Simulation summary

Er2Si2O7 (space group C2/m) | HSE06 | magnetic moment 0.5 μB per atom
tetragonal Ta3Mo2Fe(110) surface (space group #123), 8.9 Å thick film | HSE06 | magnetic moment 0.2 μB per atom
monoclinic Zr2CoS4(010) surface (space group #8), 5.4 Å thick film | PBEsol | magnetic moment 0.2 μB per atom
tetragonal Mn2Co4ZnIn (space group #123) | LDA | magnetic moment 0.9 μB per atom
hexagonal NiCl2 (space group #186), two-dimensional crystal, 1-layer-thick film | HSE06 | magnetic moment 0.7 μB per atom
TaFeB4 (space group P6/mmm), (11-20) surface, 4.6 Å film | PBEsol | magnetic moment 0.2 μB per atom
tetragonal V4MnAl(110) surface (space group #123), 6.3 Å thick film | PBEsol (remark: doubtful) | magnetic moment 0.3 μB per atom
rhombohedral AgCrTe2(10-10) surface (space group #166), 5.7 Å thick film | MS1 | magnetic moment 0.9 μB per atom
tetragonal ScHfRuCo(110) surface (space group #99), 4.5 Å thick film | HSE06 | magnetic moment 0.5 μB per atom
Nb2MoCo (space group Fm-3m) | rev-vdW-DF2 | magnetic moment 0.3 μB per atom
Hf3Cr2N5 (space group I4/mmm), (110) surface, 8.8 Å film | HSE06 | magnetic moment 0.6 μB per atom
tetragonal CrAu4 (space group #87) | r2SCAN | magnetic moment 0.8 μB per atom
monoclinic RuIr3Co(001) surface (space group #12), 10.1 Å thick film | vdW-DF2 | magnetic moment 0.3 μB per atom
orthorhombic Ta5VCrGa (space group #25) | r2SCAN (remark: doubtful) | magnetic moment 0.1 μB per atom
monoclinic Ti3Al2 (space group #12) | N12 | magnetic moment 0.0 μB per atom
tetragonal YCoSb2(101) surface (space group #129), 7.8 Å thick film | r2SCAN | magnetic moment 0.3 μB per atom
tetragonal NpPd2Ge2 (space group #139) | r2SCAN | magnetic moment 0.8 μB per atom
trigonal SrMnTeO6(11-20) surface (space group #149), 7.6 Å thick film | BEEF-vdW | magnetic moment 0.3 μB per atom
tetragonal V3Mn2Fe (space group #123) | PBEsol | magnetic moment 0.1 μB per atom
URuGa (space group P-62m), (10-10) surface, 5.8 Å film | r2SCAN | magnetic moment 0.8 μB per atom
orthorhombic W2TiVO8(010) surface (space group #44), 10.1 Å thick film | PBEsol (remark: doubtful) | magnetic moment 0.1 μB per atom
tetragonal Y2CoAl(110) surface (space group #123), 4.8 Å thick film | PBEsol | magnetic moment 0.1 μB per atom
tetragonal CoNi6Sb (space group #123) | r2SCAN | magnetic moment 0.6 μB per atom
TiMnPtAl (space group F-43m), (110) surface, 8.5 Å film | PBEsol (remark: doubtful) | magnetic moment 0.4 μB per atom
Cr2Se2ClI (space group Pmm2), sheet, 1 layer | HSEsol | magnetic moment 1.0 μB per atom
IrPt3Ni3 (space group R-3), (0001) surface, 8.6 Å film | HISS | magnetic moment 0.9 μB per atom
monoclinic TaCo2Te3 (space group #11) | r2SCAN+rVV10 | magnetic moment 0.4 μB per atom
MgMnBi2S4Br2 (space group C2/m), (100) surface, 12.5 Å film | HISS (remark: not the ground state) | magnetic moment 0.5 μB per atom
VCdI4 (space group C2/m), sheet, 2 layers | LDA | magnetic moment 0.5 μB per atom
LaFe2Si, slab model of the (11-20) surface, thickness ≈ 8 Å, indices referred to the ordered cell, Os substituted for the outermost Fe | HSE12s | magnetic moment 0.7 μB per atom
full-Heusler Rh2NiSn(110) surface, 8.6 Å thick film | HSE06 | magnetic moment 0.5 μB per atom
rhombohedral Sr2La2CoTe2O12 (space group #148) | LDA+U | magnetic moment 0.2 μB per atom